DFT results

## Zn3Mo2O9 (P21/m), P substituting for O (site 5 of 7), 1 in 36
DFT (PBEsol) results
total spin moment per cell: 1 Bohr magnetons
maximum site-projected spin moment: 0.398 Bohr magnetons